Computed values

1. CCHCHCHCCHCHC adsorbed on the Rh(111) surface precovered with 3.0 × 10^14 I atoms/cm², 1.01 nm² cell: RPBE//rev-vdW-DF2 (remark: the same calculation in rev-vdW-DF2 missed its lab check on clean surfaces) formation energy relative to CH4(g) and H2(g) 11.57 eV, change in adsorption energy relative to the clean surface (positive = weaker binding) 1.13 eV
2. CCCC* on Ru(10-11): rev-vdW-DF2 (remark: this method missed its lab check) formation energy relative to CH4(g) and H2(g) 5.34 eV